A neutral indium monovacancy (next to 2 As and 2 P) in In3PAsSb (P-4m2) (24-atom cell) was studied in LDA, where its calculated gap between filled and empty levels equals 0.000 eV.
Within r2SCAN, In substituting for Hg (site 2 of 4) in Cd3Hg4STe6 (P1) (1 in 8) is found to have a calculated gap between filled and empty levels of 0.000 eV.
Carbon on the nitrogen site (next to 3 Ga and 3 Sc) in ordered Sc0.4Ga0.2Al0.4N (R-3m) (20% C) was studied in HSE06, where its calculated gap between filled and empty levels equals 0.000 eV.
Within PBEsol, neutral antisite tellurium on the antimony sublattice (next to 2 Se and 4 Te) in a sheet of Sb2SeTe2 (20-atom cell) is found to have a calculated gap between filled and empty levels of 0.000 eV.
Antimony on the tellurium site in Ba2OTe (P4/nmm) (12.5% Sb) was studied in DD-RSH-CAM, where its calculated gap between filled and empty levels equals 1.308 eV, its net spin moment of the cell equals 1 μB and its largest spin moment on one atom equals 0.465 μB.
Yttrium on the hafnium site in MnHfF6 (Fm-3m) (1 in 4) was studied in PBEsol (remark: doubtful: the cell's symmetry or starting geometry may have kept it from a lower structure), where its calculated gap between filled and empty levels equals 0.000 eV.
Ti substituting for Ga in GaS (R-3m) (1 in 14) was studied in rVV10, where its calculated gap between filled and empty levels equals 0.000 eV.
Within LDA, nickel on the lead site in alpha-PbO2 (1 in 8) is found to have a calculated gap between filled and empty levels of 0.000 eV.
As substituting for Se (next to 4 Zn) in Cd2Zn2SSe3 (P3m1) (1 in 12) was studied in HSE06, where its calculated gap between filled and empty levels equals 0.000 eV.
A neutral As-on-P antisite (site 2 of 2) in In7P2As4Sb (P1) (42-atom cell) was studied in HSE06, where its calculated gap between filled and empty levels equals 0.000 eV.
Within r²SCAN-L, germanium on the arsenic site (site 2 of 2) in In6PAs2Sb3 (P3m1) (1 in 6) is found to have a calculated gap between filled and empty levels of 0.000 eV.
Zinc on the aluminum site in Y3AlC (Pm-3m) (1 in 8) was studied in PBEsol, where its calculated gap between filled and empty levels equals 0.000 eV.
Bismuth on the tellurium site in SnTeS4 (Pmn2_1) (1 in 4) was studied in optB86b-vdW, where its calculated gap between filled and empty levels equals 0.000 eV.
Cu2HgSnSSe3 (Cm) was studied in LDA, where its calculated gap between filled and empty levels equals 0.000 eV.
Magnesium on the titanium site in TiIrCoSi (F-43m) (12.5% Mg) was studied in vdW-DF2 (remark: not the ground state), where its calculated gap between filled and empty levels equals 0.000 eV.
Within DD-RSH-CAM, a neutral fluorine monovacancy in RbLiSnF6 (P312) (27-atom cell) is found to have a calculated gap between filled and empty levels of 5.636 eV, a net spin moment of the cell of 1 μB and a largest spin moment on one atom of 0.166 μB.